Calculated properties

We ran at 1064 nm, r2SCAN carried to HSE06's gap by Miller's rule on TlGeF3 [P1] (wavelength: 1064) and found that its maximum phase-matched effective nonlinear coefficient at 1064 nm is 3.11 pm/V, its phase-matched second-harmonic figure of merit d_eff²/n³ at a fundamental wavelength of 1064 nm is 1.77 pm²/V², its Kurtz–Perry effective NLO coefficient d_KP at a fundamental wavelength of 1064 nm is 3.58 pm/V and its maximum SHG coefficient d for parallel pump and harmonic polarizations at 1064 nm is 7.78 pm/V. When Rh3P2 [P-4m2] is calculated with r2SCAN+rVV10, the shear elastic modulus is 71 GPa and the Young modulus is 192 GPa. When Mg2TeI2 [R-3m] is calculated with HSE06 with spin-orbit coupling, the E_inv (HSE06, negative for inverted bands) is 3.11 eV, the SOC-included electronic gap at the HSE06 level is 2.04 eV and the topological energy gap from the HSE06 hybrid functional is 0.00 eV. When Ba2Ti11O24 [P1] is calculated with HSE06, on the structure from r2SCAN+rVV10, the ion-clamped dielectric constant from the HSE06 hybrid functional is 4.79. We ran r2SCAN+rVV10 on the (103) V6O11 surface [P-1] and found that its surface energy γ is 1.2 J m⁻². We ran HSE on Dy2TeS2 [Pnma] and found that its ρ is 7.01 g/cm^3 and its formation energy ΔE_cp relative to the most competing phases is 98 meV atom⁻¹. When Ba3(AsO4)2 [R-3m] (temperature: 300) is calculated with Boltzmann equation in PET-MAD, on a structure that the potential relaxed and DFT didn't, the relative coherence contribution to the lattice thermal conductivity at room temperature (BTE, machine-learned potential) is 16.43 %, the relative contribution of four-phonon processes to the scattering of heat-carrying modes at room temperature, from the Boltzmann transport equation with a machine-learned potential is 21.0 %, the MFP below which phonons contribute 50% of κ_lat at room temperature (ML potential, BTE) is 6.9 nm, the κ_lat (a axis, 300 K, MLIP-BTE) is 1.50 W m-1 K-1, the lattice contribution to the thermal conductivity along b at room temperature (Boltzmann transport, ML interatomic potential) is 1.50 W m-1 K-1 and the phonon thermal conductivity along the c axis at room temperature from the BTE with an ML potential is 2.07 W m-1 K-1. We ran r²SCAN on θ-CuAl2 [I4/mcm] and found that its r2SCAN electron-phonon resistivity at room temperature in the lowest-resistivity direction, including any SOC correction is 5.42 μΩ cm. When Ti2GaGe3 [Amm2] is calculated with linear response in r2SCAN, the electron-phonon coupling constant is 0.22. When Ti3SiO8 [P-43m] (temperature: 300, grain: 20) is calculated with GGA-PBEsol, the phonon thermal conductivity κ_ph in the best heat-conducting direction at room temperature (Boltzmann transport, PBEsol functional) is 3.82 W m-1 K-1, the average lattice thermal conductivity of the isotopically pure crystal at room temperature (BTE, PBEsol) is 3.82 W m-1 K-1, the four-phonon scattering fraction for heat-carrying phonons at room temperature (BTE, PBEsol) is 9.5 %, the thermal-conductivity-weighted median phonon mean free path Λ_50 at room temperature (Boltzmann transport, PBEsol) is 3.1 nm, the phonon thermal conductivity in the a direction at room temperature from the BTE with PBEsol force constants is 3.82 W m-1 K-1 and the κ_ph,b (300 K, PBEsol BTE) is 3.82 W m-1 K-1. We ran r²SCAN on the (130) La3ZnO surface [Cmcm] and found that its work function Φ is 2.7 eV. When Ag2HfTe3 [C2/m] is calculated with DD-r2SCANH with spin-orbit coupling, the theoretical energy band gap is 1.1 eV. We ran r²SCAN on Li2SnN2 [P-3m1] and found that its bulk modulus is 127 GPa. We ran r2SCAN, of the electrons alone, at long wavelengths on ScInTe3 [Cmc2_1] and found that its birefringence δ is 0.616 and its refractive index is 3.106. We ran r2SCAN+rVV10 on Zr5Sn3Si [P6_3/mcm] and found that its bulk modulus is 120 GPa. When A15 Mo3Sn is calculated with r²SCAN, the ρ is 10.22 g/cm^3, the formation energy ΔE_cp relative to the most competing phases is 55 meV atom⁻¹, the crystal binding energy relative to isolated atoms is 4.98 eV per atom and the N(E_F) is 0.55 per eV per atom. We ran r²SCAN on LiYS2 [R-3m] and found that its r2SCAN electronic dielectric constant is 5.30. We ran r2SCAN+rVV10 on RbY3Te4 [P6_3/mmc] and found that its ΔH_f is -1.6 eV per atom. When Gd2HgO4 [C2/m] is calculated with HSE, the theoretical energy band gap is 3.7 eV. We ran HSE on CdZr2O5 [Cmcm] and found that its total (electronic + ionic) dielectric constant is 14. When the (012) MgSiAsP surface [I2_12_12_1] is calculated with r²SCAN, the surface energy γ is 0.8 J m⁻². We ran r2SCAN+rVV10 on PdTi2Se4 [C2/m] and found that its shear elastic modulus is 35 GPa and its Young modulus is 91 GPa. We ran GGA-PBEsol on Mg5Au4Bi [P4/mmm] and found that its bulk modulus is 75 GPa. We ran rev-vdW-DF2 on CaCuSb [P63/mmc] and found that its ΔH_f is -0.7 eV per atom.